DFT results

transition-state theory on HSE06-D3(BJ)//r2SCAN+rVV10 with a CCSD(T) cluster correction predicts that the etch step (*Si)SiF3 + HF(g) → *SiH + SiF4(g) (HF breaking the last Si-Si back bond; once the site has reacted with 2 F2) on slab of Si(110) whose top-layer atoms are each capped with one F (1.25 nm² supercell) (remark: r2SCAN+rVV10 missed its lab check on barriers; a higher saddle may lie on the way; a lower path may exist) has a log10 of the rate of crossing the barrier in s⁻¹ (from the gas at 1 Torr, per free site, 25 °C) of -28.7, a log10 of the rate of crossing the barrier in s⁻¹ (from the gas at 1 Torr, per free site, 250 °C) of -15.4, a log10 of the rate of crossing the barrier in s⁻¹ (from the gas at 1 Torr, per free site, 600 °C) of -8.2 and a log10 of the rate constant of crossing the barrier in s⁻¹ (from the adsorbed state, 25 °C) of -21.9.
transition-state theory on HSE06-D3(BJ)//r2SCAN+rVV10 gives the etch step (*O)3SiF + H2O(g) → (*O)2SiF(OH) + *OH (H2O breaking the Si-O back bond) on OH-terminated α-cristobalite SiO2(101) (4.9 single silanols/nm²) (surface unit cell of 1.63 nm²) (remark: r2SCAN+rVV10 missed its lab check on barriers; a higher saddle may lie on the way) a log10 of the rate of crossing the barrier in s⁻¹ (from the gas at 1 Torr, per free site, 25 °C) of -16.6, a log10 of the rate of crossing the barrier in s⁻¹ (from the gas at 1 Torr, per free site, 250 °C) of -8.6, a log10 of the rate of crossing the barrier in s⁻¹ (from the gas at 1 Torr, per free site, 600 °C) of -4.2, a log10 of the rate constant of crossing the barrier in s⁻¹ (from the adsorbed state, 25 °C) of -16.1, a log10 of the rate constant of crossing the barrier in s⁻¹ (from the adsorbed state, 250 °C) of -3.9 and a log10 of the rate constant of crossing the barrier in s⁻¹ (from the adsorbed state, 600 °C) of 2.5.